Calculated properties

Compound, Symmetry, Method, Computed E_gap [eV]
tetragonal ordered RbLiS0.5Se0.5, "P4mm, tetragonal", HSE06 hybrid DFT, 3.53